First-principles data

According to DFT-r2SCAN, GaBi<sub>5</sub>F<sub>6</sub> (R32, #155) has a D<sub>calc</sub> of 7.83 g/cm^3, a signed distance to the hull of all other phases (positive above) of 231 meV/atom and a cohesive energy per atom of 3.23 eV/atom.
According to r2SCAN+U, Cu2V2O7 (P-1) has a D<sub>calc</sub> of 4.22 g/cm^3 and a signed distance to the hull of all other phases (positive above) of 6 meV/atom. Experimentally, Cu2V2O7 (β (ziesite), C2/c) has a density of 3.86 g/cm³ (measured specific gravity, synthetic).
At the r2SCAN+rVV10 level, BSeCl (P6<sub>3</sub>mc, #186) shows a D<sub>calc</sub> of 3.67 g/cm^3, a signed distance to the hull of all other phases (positive above) of 9 meV/atom and a cohesive energy per atom of 4.06 eV/atom.
According to r2SCAN+rVV10, PbPoSe<sub>3</sub> (R3m, #160) has a D<sub>calc</sub> of 7.41 g/cm^3, a signed distance to the hull of all other phases (positive above) of 49 meV/atom and a cohesive energy per atom of 3.03 eV/atom.
According to DFT-r2SCAN, Fe<sub>2</sub>Mn<sub>2</sub>PS<sub>3</sub> (Amm2, #38) has a D<sub>calc</sub> of 4.53 g/cm^3, a signed distance to the hull of all other phases (positive above) of 153 meV/atom and a cohesive energy per atom of 4.16 eV/atom.
According to r2SCAN+rVV10, In<sub>5</sub>Na<sub>3</sub>F<sub>12</sub> (Im-3, #204) has a D<sub>calc</sub> of 4.69 g/cm^3, a signed distance to the hull of all other phases (positive above) of 224 meV/atom, a cohesive energy per atom of 3.78 eV/atom and an electronic density of states at the Fermi level N(E<sub>F</sub>) of 0.18 per eV per atom.
According to DFT-r2SCAN, Bi<sub>6</sub>NiLa<sub>2</sub> (P-4m2, #115) has a D<sub>calc</sub> of 9.62 g/cm^3, a signed distance to the hull of all other phases (positive above) of 72 meV/atom, a cohesive energy per atom of 3.42 eV/atom and an electronic density of states at the Fermi level N(E<sub>F</sub>) of 0.49 per eV per atom.
According to r2SCAN+rVV10, SnAg<sub>2</sub>Cu<sub>2</sub> (P4/m, #83) has a D<sub>calc</sub> of 9.72 g/cm^3, a signed distance to the hull of all other phases (positive above) of 114 meV/atom, a cohesive energy per atom of 3.51 eV/atom and an electronic density of states at the Fermi level N(E<sub>F</sub>) of 0.26 per eV per atom.
According to DFT-PBEsol, MgScHo (Pnma, #62) has a D<sub>calc</sub> of 5.13 g/cm^3 and an electronic density of states at the Fermi level N(E<sub>F</sub>) of 1.24 per eV per atom.
At the r2SCAN+rVV10 level, Bi<sub>2</sub>SeS<sub>2</sub> (Pnma, #62) shows a D<sub>calc</sub> of 7.14 g/cm^3, a signed distance to the hull of all other phases (positive above) of 4 meV/atom and a cohesive energy per atom of 3.23 eV/atom.
At the DFT-r2SCAN level, MoPd<sub>2</sub>O<sub>4</sub> (P2/c, #13) shows a D<sub>calc</sub> of 7.09 g/cm^3, a signed distance to the hull of all other phases (positive above) of 45 meV/atom, a cohesive energy per atom of 4.90 eV/atom and an electronic density of states at the Fermi level N(E<sub>F</sub>) of 0.16 per eV per atom.
At the DFT-r2SCAN level, Li2Ni9Si3O16 (Cm) shows a D<sub>calc</sub> of 5.41 g/cm^3, a signed distance to the hull of all other phases (positive above) of 33 meV/atom and a cohesive energy per atom of 5.30 eV/atom.